RPBE ΔSCF on r²SCAN+rVV10 geometries run on pristine copper (111) substrate, surface Cu atom (bonded to 9 Cu, and to Cl and P of the adsorbate; 0.2 Å above the adsorbate-free surface's top heavy atom) beside reacted PCl3 (split into P (on Cu) and 3 × Cl (on Cu)), adsorbed at an areal density of 1.14/nm² (remark: its lab check passed, but had no case like this; other products may be lower) finished: E_B(Cu 2p3/2) (E_F = 0, calibrated to one experimental line) = 932.50 eV, ΔE_B(Cu 2p3/2) relative to the substrate line = -0.31 eV